DFT results

1. Pd (R-3m, No. 166), (0001) face, 4.5 Å thin film: rVV10 density of states within about 0.2 eV of the Fermi level 2.384 states/eV per atom
2. Sc5Rh4Sn (P4/mmm, No. 123), (110) face, 8.9 Å thin film: DFT (PBEsol) density of states within about 0.2 eV of the Fermi level 0.732 states/eV per atom
3. IrPt (I4_1/amd, No. 141), (001) face, 11.6 Å thin film: hybrid DFT (HSE06) density of states within about 0.2 eV of the Fermi level 0.930 states/eV per atom
4. Au6Ag2In (C2/m, No. 12): EV93 (remark: doubtful) density of states within about 0.2 eV of the Fermi level 0.245 states/eV per atom
5. Rh2Co3 (I4/mmm), (101) surface, 7.7 Å film: DFT (r2SCAN) density of states within about 0.2 eV of the Fermi level 1.107 states/eV per atom, spin polarisation near the Fermi level -46.11 %, largest spin moment on one atom 2.088 μB
6. RuPd5GeSi2 (Amm2, No. 38), (110) face, 3.5 Å thin film: r2SCAN+SOC density of states within about 0.2 eV of the Fermi level 0.419 states/eV per atom
7. MgSc3In2 (P-3m1, No. 164), (10-10) face, 12.9 Å thin film: DFT (r2SCAN) density of states within about 0.2 eV of the Fermi level 0.887 states/eV per atom
8. Ni2AuIn4, (10-11) film, about 7 Å thick (on the ordered crystal's own axes), with Sn for the outermost In: hybrid DFT (HSE06) (remark: doubtful) density of states within about 0.2 eV of the Fermi level 0.415 states/eV per atom
9. Mg8La, thin film exposing the (110) face, ≈14-Å-thick layer, film plane {100} in the underlying cubic frame, outermost Mg exchanged for Cd: hybrid DFT (HSE06) density of states within about 0.2 eV of the Fermi level 0.435 states/eV per atom
10. AgAuS2 (C2/m, No. 12): DFT (LDA) density of states within about 0.2 eV of the Fermi level 0.110 states/eV per atom
11. Pt2Sn (I4/mmm), (100) surface, 3.9 Å film: HSEsol density of states within about 0.2 eV of the Fermi level 0.355 states/eV per atom
12. HfNi2B2 (I4/mmm, No. 139), (100) face, 6.8 Å thin film: HSEsol density of states within about 0.2 eV of the Fermi level 0.708 states/eV per atom
13. TaNbSi (Fmmm), (110) surface, 8.8 Å film: vdW-DF2 density of states within about 0.2 eV of the Fermi level 0.789 states/eV per atom
14. Sc3RhNi2 (P4/mmm, No. 123): DFT (PBEsol) density of states within about 0.2 eV of the Fermi level 0.529 states/eV per atom
15. Mg3Y3IrPt2 (P-62m, No. 189), (10-10) face, 18.9 Å thin film: hybrid DFT (HSE06) density of states within about 0.2 eV of the Fermi level 0.549 states/eV per atom
16. CaPd4Ga2Al (R-3m, No. 166): AM05 density of states within about 0.2 eV of the Fermi level 0.391 states/eV per atom
17. Sc2NbSi2 (P4/mbm, No. 127), (100) face, 13.7 Å thin film: DFT (PBEsol) density of states within about 0.2 eV of the Fermi level 1.011 states/eV per atom
18. NbCu2 (P6/mmm, No. 191), (11-20) face, 10.6 Å thin film: HSE12s+SOC density of states within about 0.2 eV of the Fermi level 0.607 states/eV per atom
19. Co3Ni (Pm-3m, No. 221), (111) face, 8.0 Å thin film: mBEEF density of states within about 0.2 eV of the Fermi level 0.842 states/eV per atom, largest spin moment on one atom 1.902 μB
20. CaCu2Ge (P6_3/mmc, No. 194), (10-10) face, 7.1 Å thin film: DFT (LDA) (remark: doubtful) density of states within about 0.2 eV of the Fermi level 0.285 states/eV per atom
21. HfTa5W6 (Immm, No. 71), (001) face, 13.7 Å thin film: DFT (PBEsol) density of states within about 0.2 eV of the Fermi level 0.925 states/eV per atom
22. TaNbCrFe (P4mm, No. 99), (110) face, 4.3 Å thin film: HISS density of states within about 0.2 eV of the Fermi level 0.579 states/eV per atom, spin polarisation near the Fermi level -17.22 %, largest spin moment on one atom 3.283 μB
23. LuAg4 (I4/m, No. 87), (100) face, 9.9 Å thin film: hybrid DFT (HSE06) density of states within about 0.2 eV of the Fermi level 0.385 states/eV per atom
24. LuCuAs2 (P4/nmm, No. 129), (100) face, 3.8 Å thin film: r2SCAN+SOC (remark: doubtful) density of states within about 0.2 eV of the Fermi level 0.141 states/eV per atom